crystal, method, segregation energy E_seg from the bulk [eV], change in n-type Schottky barrier height [eV]
"sample 19 of the contact of amorphous Ti0.50Si0.50 on silicon with Si replaced by Se at plane 1, site 1 (4 Si neighbours)", HSE06+SOC, -1.34, -0.153